DFT results

low-density a-InGaZnO₄ model with ρ = 5.53 g·cm⁻³, O atom (bonded to 1 In, 1 Ga and 2 Zn; 3.76 Å from the defect) at an O vacancy (charge 0; the missing O was bonded to 1 Ga and 2 Zn; nearest metals Ga at 1.4 Å, Zn at 1.8 Å, Ga at 2.9 Å, Zn at 3.1 Å and Ga at 3.8 Å) by r²SCAN (remark: such values missed their lab check; a learned potential made the glass) → C_Q (e²qQ/h) of ¹⁷O 2.27 MHz, asymmetry parameter of the nuclear quadrupole interaction 0.55
a-GaZnO (Ga:Zn = 1:5), O atom (bonded to 4 Zn; 3.98 Å from the defect) at interstitial H (charge +1; as a hydroxyl; nearest metals Zn at 2.6 Å, Zn at 2.7 Å, Zn at 2.8 Å, Zn at 3.0 Å and Zn at 3.0 Å) by HSE06 on r²SCAN geometries (remark: such values missed their lab check; a learned potential made the glass; includes a lasting rearrangement of the glass) → C_Q (e²qQ/h) of ¹⁷O 1.92 MHz